Within r2SCAN+rVV10//rev-vdW-DF2, the reaction Ir(EtCp)(cod)* + O* → Ir(cyclo[CH2CH2CHCHCH2CHCHCH])(EtCp)* + OH* on Ir(100) (cod: 1,5-cyclooctadiene) (remark: this method puts whole depositions too far uphill; an adsorbate's ring lies on the surface, and has nearly left its metal) is found to have an energy change of the surface reaction, each species adsorbed on its own of -3.54 eV.